DFT-HSE06 predicts that Li3PrSb2 (P-3m1) has an equilibrium electron-hole pair density of the undoped crystal at room temperature of 2e+18 cm^-3, an equilibrium electron-hole pair density of the undoped crystal at 600 K of 1.2e+19 cm^-3 and an equilibrium electron-hole pair density of the undoped crystal at 900 K of 3e+19 cm^-3.
DFT-r2SCAN gives Hf3Ge2 (P4/mbm) (T/K = 600) an upper cut-off frequency enclosing 50% of the integrated spectral thermal conductivity κ(ω) of 60 cm^-1 and an upper cut-off frequency enclosing 90% of the integrated spectral thermal conductivity κ(ω) of 108 cm^-1.
DFT-r2SCAN predicts that dicalcium aluminate (Ca2Al2O5) (Ima2) has an optical dielectric constant of 3.21, a vibrational part of the static dielectric constant of 8.36, a refractive index (RI) of 1.79, a birefringence δ of 0.011, a R (below Eg) of 0.080 and an electronic polarizability of 10.3 Å³ per formula unit.
DFT-r2SCAN predicts that MnHC2O3 (P21/c) has a 1D u_rms(Mn) at 298 K of 0.108 angstrom, a 1D u_rms(H) at 298 K of 0.169 angstrom, a 1D u_rms(C) at 298 K of 0.101 angstrom and a 1D u_rms(O) at 298 K of 0.119 angstrom.
r²SCAN+U predicts that MnO(SO4) (Pnma) has a phonon free energy Fph(50 K) of 94 meV/atom, a phonon free energy Fph(100 K) of 93 meV/atom, a phonon free energy Fph(200 K) of 87 meV/atom, a phonon free energy Fph(298 K) of 75 meV/atom, a phonon free energy Fph(600 K) of 6 meV/atom and a phonon free energy Fph(1000 K) of -136 meV/atom.
r²SCAN + SOC gives holes in CaB4O7 (Pmn21) a maximum S²σ/τ at room temperature of 13 ×10¹⁰ W/(m K² s), a maximum S²σ/τ at 600 K of 21 ×10¹⁰ W/(m K² s) and a maximum S²σ/τ at 900 K of 23 ×10¹⁰ W/(m K² s).
DFT-r2SCAN gives Ca3FeN3 (P6_3/m) (remark: without LO-TO splitting) a highest phonon wavenumber at q = 0 (without LO–TO splitting) of 727 cm^-1.
r²SCAN + SOC predicts that In2AlN3 (Cmc2_1) has an equilibrium electron-hole pair density of the undoped crystal at 900 K of 1.4e+16 cm^-3.
DFT-r2SCAN predicts that Ga3O3(PO4) (R3m) has an optical dielectric constant of 3.21, a vibrational part of the static dielectric constant of 5.61, a refractive index (RI) of 1.79, a birefringence δ of 0.014, a R (below Eg) of 0.080 and an electronic polarizability of 12.3 Å³ per formula unit.
DFT-r2SCAN predicts that hexagonal bismuth phosphate (P3_121) has a closest P–O contact distance of 1.54 angstrom and a closest Bi–O contact distance of 2.22 angstrom.
DFT-r2SCAN predicts that Cu2SiS3 (Fdd2) (T/K = 300) has a Λ_median of heat-carrying phonons of 130 nm, a median vg of heat-carrying phonons of 2.8 km s⁻¹ and a median τph (heat carriers) of 44 ps.
r²SCAN + SOC gives positive charge carriers (holes) in LaAgO2 (R-3m) an absolute Seebeck coefficient S(T = 300 K) at doping level N = 1e+18 cm⁻³ of 758 μV K⁻¹, an absolute Seebeck coefficient S(T = 300 K) at doping level N = 1e+19 cm⁻³ of 560 μV K⁻¹, an absolute Seebeck coefficient S(T = 300 K) at doping level N = 1e+20 cm⁻³ of 364 μV K⁻¹ and an absolute Seebeck coefficient S(T = 300 K) at doping level N = 1e+21 cm⁻³ of 184 μV K⁻¹.